Relaxed structures from a DFT study of cleavage through a sheet of interstitial Li in the (10-10) plane of GaN (P63mc); wurtzite structure, 1.51 Li per nm² or 1 per 4 primitive cells of the plane, neutral cell, cut between atomic planes 1.84 Å apart, with Ga and N outermost on both sides

They can include metastable forms, forms that only their symmetry keeps from distorting, and reference structures, such as a clean host or a free molecule. Many lattices were held, and may come from another functional. Learned potentials proposed many of the starting structures, and made any amorphous part.

A slab (32 Ga, 1 Li and 32 N atoms), relaxed in r2SCAN with the first 16 atoms held:
65
Lattice="6.3748 -5.1918 0 6.3748 5.1918 0 0 0 21.7" pbc="T T F"
N 6.375 -4.552 9.93
Ga 3.187 -2.597 9.93
Ga 6.375 -2.597 9.93
N 3.187 0.64 9.93
N 6.375 0.64 9.93
N 9.562 0.64 9.93
Ga 3.187 2.595 9.93
Ga 6.375 2.595 9.93
N 3.187 -1.956 11.771
N 6.375 -1.956 11.771
N 9.562 -1.956 11.771
Ga 0 -0.001 11.771
Ga 3.187 -0.001 11.771
Ga 6.375 -0.001 11.771
Ga 9.562 -0.001 11.771
N 6.375 3.235 11.771
N 3.187 -1.969 6.279
N 6.375 -1.97 6.279
N 9.562 -1.97 6.279
N 6.375 3.222 6.279
Ga 3.187 -0.173 6.524
Ga 6.375 -0.173 6.523
Ga 9.562 -0.173 6.523
Ga 6.375 5.019 6.524
Ga 4.781 -2.59 7.078
Ga 7.968 -2.59 7.079
Ga 4.781 2.602 7.078
Ga 7.968 2.601 7.078
N 1.594 0.65 7.156
N 4.781 0.651 7.154
N 7.968 0.65 7.154
N 11.156 0.651 7.154
N 4.781 -1.973 9.02
N 7.968 -1.972 9.022
N 4.781 3.219 9.02
N 7.968 3.219 9.021
Ga 1.594 -0.029 9.057
Ga 4.782 -0.028 9.055
Ga 7.968 -0.027 9.056
Ga 11.155 -0.028 9.055
Ga 7.968 -2.639 12.628
N 7.968 0.649 12.644
Ga 4.769 -2.615 12.666
N 1.594 0.62 12.682
N 4.794 0.625 12.709
N 11.143 0.625 12.709
Ga 4.793 2.577 12.666
Ga 7.968 2.601 12.655
N 7.968 -1.945 14.53
Ga 7.968 0.005 14.47
N 7.968 3.251 14.509
N 4.766 -1.945 14.57
Ga 1.594 0.001 14.629
N 4.796 3.246 14.57
Ga 4.804 0.013 14.653
Ga 11.133 0.013 14.653
Ga 6.368 -2.764 15.172
Ga 3.194 2.428 15.172
Ga 6.402 2.49 15.331
Ga 9.534 2.49 15.331
N 6.368 -4.559 15.433
N 3.194 0.633 15.433
N 6.444 0.614 15.49
N 9.493 0.614 15.49
Li 7.968 0.628 16.866

A slab (32 Ga, 1 Li and 32 N atoms, net moment 0.8 μB), relaxed in r2SCAN with the first 16 atoms held:
65
Lattice="6.3748 -5.1918 0 6.3748 5.1918 0 0 0 21.7" pbc="T T F"
N 6.375 -4.552 9.93
Ga 3.187 -2.597 9.93
Ga 6.375 -2.597 9.93
N 3.187 0.64 9.93
N 6.375 0.64 9.93
N 9.562 0.64 9.93
Ga 3.187 2.595 9.93
Ga 6.375 2.595 9.93
N 3.187 -1.956 11.771
N 6.375 -1.956 11.771
N 9.562 -1.956 11.771
Ga 0 -0.001 11.771
Ga 3.187 -0.001 11.771
Ga 6.375 -0.001 11.771
Ga 9.562 -0.001 11.771
N 6.375 3.235 11.771
N 3.187 -1.965 6.277
N 6.375 -1.965 6.278
N 9.562 -1.965 6.278
N 6.375 3.227 6.277
Ga 3.187 -0.168 6.522
Ga 6.375 -0.168 6.521
Ga 9.562 -0.168 6.521
Ga 6.375 5.024 6.522
Ga 4.781 -2.586 7.077
Ga 7.968 -2.586 7.078
Ga 4.781 2.606 7.077
Ga 7.968 2.606 7.077
N 1.594 0.654 7.155
N 4.781 0.655 7.152
N 7.968 0.655 7.153
N 11.156 0.655 7.152
N 4.781 -1.972 9.019
N 7.968 -1.971 9.021
N 4.781 3.22 9.019
N 7.968 3.22 9.02
Ga 1.594 -0.028 9.057
Ga 4.782 -0.027 9.055
Ga 7.968 -0.026 9.056
Ga 11.155 -0.027 9.055
Ga 7.968 -2.641 12.625
N 7.968 0.647 12.643
Ga 4.766 -2.616 12.669
N 1.594 0.62 12.68
N 4.794 0.623 12.708
N 11.143 0.623 12.708
Ga 4.796 2.576 12.669
Ga 7.968 2.601 12.658
N 7.968 -1.945 14.524
Ga 7.968 0.006 14.471
N 7.968 3.249 14.502
N 4.761 -1.951 14.576
Ga 1.594 -0.002 14.628
N 4.801 3.241 14.576
Ga 4.805 0.01 14.654
Ga 11.132 0.01 14.654
Ga 6.368 -2.766 15.162
Ga 3.194 2.425 15.162
N 6.369 -4.559 15.428
N 3.193 0.632 15.428
Ga 6.412 2.49 15.355
Ga 9.525 2.49 15.355
N 6.443 0.609 15.488
N 9.494 0.609 15.488
Li 7.968 0.635 16.872

A periodic cell of the crystal with a sheet of the guest (32 Ga, 1 Li and 32 N atoms), relaxed in r2SCAN with its height free:
65
Lattice="6.3748 -5.1918 0 6.3748 5.1918 0 0 0 11.1267" pbc="T T T"
N 3.176 -1.977 0.923
N 6.385 -1.977 0.923
N 9.595 -1.938 0.907
Ga 3.201 -0.021 0.93
Ga 6.36 -0.021 0.93
N 6.341 3.253 0.907
Ga 6.458 -5.118 0.972
Ga 9.478 0.074 0.972
N 11.155 0.621 1.84
Ga 4.78 -2.6 1.856
Ga 7.994 -2.571 1.864
N 4.78 0.61 1.873
N 1.645 0.662 1.883
N 7.916 0.662 1.883
Ga 4.78 2.538 1.94
Ga 7.942 2.62 1.864
N 4.78 -1.967 3.7
N 7.978 -1.952 3.708
Ga 1.605 0.003 3.73
Ga 4.78 -0.013 3.732
Ga 7.956 0.003 3.73
Ga 11.155 -0.004 3.705
N 4.78 3.23 3.736
N 7.957 3.24 3.708
N 6.375 -4.553 4.625
Ga 6.376 -2.597 4.627
N 9.56 0.638 4.625
Ga 9.56 2.595 4.627
N 3.192 0.638 4.655
N 6.369 0.638 4.655
Ga 3.185 2.593 4.662
Ga 6.376 2.593 4.662
N 3.186 -1.956 6.474
N 6.375 -1.956 6.474
N 9.564 -1.959 6.505
Ga 0.009 -0.003 6.465
Ga 3.188 0 6.501
Ga 6.373 0 6.501
Ga 9.552 -0.003 6.465
N 6.371 3.233 6.505
Ga 4.78 -2.582 7.392
Ga 7.958 -2.605 7.402
N 1.587 0.631 7.422
N 4.78 0.639 7.437
N 7.974 0.631 7.422
N 11.155 0.653 7.364
Ga 4.78 2.596 7.439
Ga 7.978 2.587 7.402
Ga 11.155 0.063 9.169
N 4.78 -1.976 9.258
N 7.948 -1.978 9.255
Ga 1.579 -0.024 9.26
Ga 4.78 -0.019 9.27
Ga 7.982 -0.024 9.26
N 4.78 3.242 9.311
N 7.988 3.213 9.255
N 6.359 -4.578 10.208
Ga 6.363 -2.606 10.195
N 3.177 0.599 10.204
N 6.384 0.599 10.204
N 9.576 0.614 10.208
Ga 3.119 2.527 10.166
Ga 6.442 2.527 10.166
Ga 9.572 2.586 10.195
Li 11.155 -1.22 11.123

A slab (32 Ga, 1 Li and 32 N atoms, net moment 1 μB), relaxed in r2SCAN with the first 16 atoms held:
65
Lattice="6.3748 -5.1918 0 6.3748 5.1918 0 0 0 21.7" pbc="T T F"
N 6.375 -4.552 9.93
Ga 3.187 -2.597 9.93
Ga 6.375 -2.597 9.93
N 3.187 0.64 9.93
N 6.375 0.64 9.93
N 9.562 0.64 9.93
Ga 3.187 2.595 9.93
Ga 6.375 2.595 9.93
N 3.187 -1.956 11.771
N 6.375 -1.956 11.771
N 9.562 -1.956 11.771
Ga 0 -0.001 11.771
Ga 3.187 -0.001 11.771
Ga 6.375 -0.001 11.771
Ga 9.562 -0.001 11.771
N 6.375 3.235 11.771
N 3.185 -1.967 6.284
N 6.373 -1.967 6.283
N 9.56 -1.967 6.284
N 6.373 3.225 6.283
Ga 3.184 -0.171 6.524
Ga 6.371 -0.171 6.523
Ga 9.559 -0.171 6.522
Ga 6.371 5.021 6.523
Ga 4.779 -2.588 7.079
Ga 7.966 -2.589 7.08
Ga 4.779 2.603 7.079
Ga 7.966 2.603 7.079
N 1.59 0.652 7.156
N 4.778 0.652 7.154
N 7.965 0.652 7.154
N 11.153 0.652 7.154
N 4.781 -1.972 9.022
N 7.968 -1.972 9.023
N 4.781 3.219 9.021
N 7.968 3.219 9.022
Ga 1.594 -0.029 9.057
Ga 4.781 -0.027 9.056
Ga 7.968 -0.027 9.056
Ga 11.154 -0.028 9.055
Ga 4.777 -2.618 12.64
Ga 7.975 -2.641 12.624
N 7.971 0.649 12.643
N 1.593 0.618 12.683
N 4.793 0.628 12.699
N 11.142 0.624 12.712
Ga 4.801 2.58 12.683
Ga 7.952 2.603 12.666
N 4.783 -1.936 14.544
N 7.981 -1.942 14.52
Ga 7.951 0.01 14.473
N 7.953 3.24 14.527
Ga 1.593 -0.009 14.633
Ga 4.819 0.033 14.642
N 4.798 3.239 14.569
Ga 11.135 -0.008 14.667
Ga 6.381 -2.759 15.144
Ga 9.55 2.457 15.14
Ga 3.203 2.417 15.153
N 6.368 -4.547 15.424
N 3.195 0.624 15.429
N 6.44 0.596 15.474
N 9.49 0.639 15.5
Ga 6.382 2.532 15.55
Li 7.893 0.652 16.858
